DFT results

r2SCAN+D3(BJ) gives Al2Se5 in C2/m a hole mass (harmonic mean over directions) of 0.815 m_e.
TASK predicts that InTaF6 in Fm-3m has a hole mass (harmonic mean over directions) of 1.319 m_e.